Computed values

Q: What does r2SCAN give for Ba3GaO (space group Pm-3m)?
A: The net magnetization is 0.15 μ_B/atom.

Q: What does r2SCAN give for ScVGe (space group P4/nmm, tetragonal) (remark: the magnetic order is undecided)?
A: The net magnetization is 0.21 μ_B/atom.

Q: What does r2SCAN+rVV10 give for Nd2Ge2O7 (space group Fd-3m, cubic) (remark: 4f moments left out)?
A: The net magnetization is 0.00 μ_B/atom.

Task: estimate the r2SCAN result for BaTi3O7 (space group P-1, triclinic).
Answer: net magnetization 0.00 μ_B/atom

Q: What does r2SCAN give for RaNb2O6 (space group Fd-3m)?
A: The net magnetization is 0.00 μ_B/atom.

Q: What does r2SCAN+rVV10 give for Ta2BS2 (space group R-3m)?
A: The net magnetization is 0.00 μ_B/atom.

Task: estimate the HSE06 result for Ca2TaO4F (space group Pnma).
Answer: net magnetization 0.00 μ_B/atom

Task: estimate the r2SCAN result for Th3Ge5 (space group P-62m, hexagonal).
Answer: net magnetization 0.00 μ_B/atom

Task: estimate the r2SCAN result for K2InNbO5 (space group Ima2, orthorhombic).
Answer: net magnetization 0.00 μ_B/atom

Q: What does r2SCAN give for CdZnSi2P4 (space group Pc)?
A: The net magnetization is 0.00 μ_B/atom.

Q: What does r2SCAN+rVV10 give for Sn4Se3S (space group R-3m, rhombohedral)?
A: The net magnetization is 0.00 μ_B/atom.

Task: estimate the OFR2 result for antiperovskite Fe3ZnC.
Answer: net magnetization 0.82 μ_B/atom

Q: What does PBEsol give for ZrZn2Al (space group P4/mmm)?
A: The net magnetization is 0.00 μ_B/atom.

Q: What does r2SCAN+rVV10 give for Sr3SnI2 (space group Immm, orthorhombic)?
A: The net magnetization is 0.00 μ_B/atom.

Q: What does r2SCANh give for La8PdTa6WO32 (space group P1, triclinic)?
A: The net magnetization is 0.00 μ_B/atom.

Task: estimate the r2SCAN+rVV10 result for TlAsO3 (space group R-3).
Answer: net magnetization 0.00 μ_B/atom

Q: What does PBEsol give for La6NbO12 (space group R-3, rhombohedral)?
A: The net magnetization is 0.05 μ_B/atom.

Task: estimate the r2SCAN+U result for Lu2CuO4 (space group I4/mmm, tetragonal).
Answer: net magnetization 0.00 μ_B/atom

Task: estimate the r2SCAN+rVV10 result for Zr(BH4)2F2 (space group Fmm2, orthorhombic).
Answer: net magnetization 0.00 μ_B/atom

Q: What does r2SCAN give for LiIrTeO6 (space group P-31c, trigonal)?
A: The net magnetization is 0.00 μ_B/atom.

Q: What does r2SCAN give for Sc5Zr7Ni8Cu4Sn12 (space group Cm, monoclinic)?
A: The net magnetization is 0.00 μ_B/atom.

Task: estimate the r2SCAN+rVV10 result for HfRe2N6 (space group C2/c).
Answer: net magnetization 0.00 μ_B/atom

Q: What does r2SCAN give for LaSmAl2O6 (space group Pmn21, orthorhombic) (remark: 4f moments left out)?
A: The net magnetization is 0.00 μ_B/atom.

Q: What does r2SCAN give for Sc2HfSiO4(AsO4)2 (space group Imma, orthorhombic)?
A: The net magnetization is 0.00 μ_B/atom.

Task: estimate the r2SCAN+rVV10 result for Sr3BiI3 (space group Pm-3m, cubic).
Answer: net magnetization 0.00 μ_B/atom

Task: estimate the r2SCAN result for Co3PtCu2 (space group P-3m1, trigonal) (remark: the magnetic order is undecided).
Answer: net magnetization 1.00 μ_B/atom

Task: estimate the r2SCAN result for RbY(CN2)2 (space group Pbcn).
Answer: net magnetization 0.00 μ_B/atom

Task: estimate the r2SCAN+rVV10 result for Sr2Hf3Zn7 (space group P-3m1, trigonal) (remark: the magnetic order is undecided).
Answer: net magnetization 0.03 μ_B/atom

Q: What does r2SCAN+rVV10 give for ThMo6Se3S5 (space group R3)?
A: The net magnetization is 0.00 μ_B/atom.

Q: What does r2SCAN give for Ti3VC3N (space group Pm-3m, cubic)?
A: The net magnetization is 0.00 μ_B/atom.

Q: What does r2SCAN+rVV10 give for Hf4Nb8TlSi12Sb8Te4 (space group I4/mmm) (remark: the magnetic order is undecided)?
A: The net magnetization is 0.01 μ_B/atom.

Q: What does PBEsol give for Hf3TaWSi3N (space group P-31m, trigonal)?
A: The net magnetization is 0.00 μ_B/atom.